HSE06 ΔSCF on r2SCAN+rVV10 geometries predicts that a surface Zn atom (bonded to 3 O, and to C of the adsorbate; 1.6 Å below the adsorbate-free surface's top heavy atom) beside intact adsorbed GaMe3 on bare amorphous InGaZnO4 (coverage 0.86 per nm²) (remark: its lab check passed, but had no case like this; one small patch, and a learned potential made the glass; its calibration, in a metal, may not carry over; at best metastable, as a reacted form is lower) has a Zn 2p3/2 binding energy (referenced to the vacuum level of the adsorbate-free surface, calibrated to one measured line) of 1027.62 eV.